Computed values

SnGeSi4 (P-3m1) by HSE12 (remark: doubtful) -> calculated electronic band gap 0.46 eV
Ba4ZnAg2Al (Cm) by optPBE-vdW -> calculated electronic band gap 0.00 eV
Mg4CdBeS6 (P2/m) by SCAN0 -> calculated electronic band gap 3.83 eV
NbMoMgC (P-3m1) by MS0 -> calculated electronic band gap 0.00 eV
Cd3MnS3Se (Amm2) by HSE06 -> calculated electronic band gap 1.90 eV
Rb2Al2As2O (C2/m) by revM11 -> calculated electronic band gap 6.72 eV
Mn4Co3Ni (I4/mmm) by PBEsol+DMFT -> calculated electronic band gap 0.00 eV
TaTcIrIn (P42/mmc) by HSE06 -> calculated electronic band gap 0.00 eV
LaGa2Sb (P4/mmm) by HSE06 -> calculated electronic band gap 0.00 eV
SnPt2Se6 (C2/m), under uniaxial strain of -1% in the [010] direction by rev-vdW-DF2 -> calculated electronic band gap 0.32 eV
Pb2CdSnTe4 (Cccm), -1.6% uniaxial strain along [100] by HSE06 -> calculated electronic band gap 0.00 eV
AgBi2F8 (C2/m), at 10 GPa by r2SCAN -> calculated electronic band gap 0.00 eV
RbVOI4 (C2/m) by HSE06+D3(BJ) -> calculated electronic band gap 0.00 eV
Pd6In (R-3) by mBEEF -> calculated electronic band gap 0.00 eV
C3H12InN (R3m) by LDA -> calculated electronic band gap 4.21 eV
C6F15P (R-3), at 4.5 GPa by HSE06+D3 -> calculated electronic band gap 6.18 eV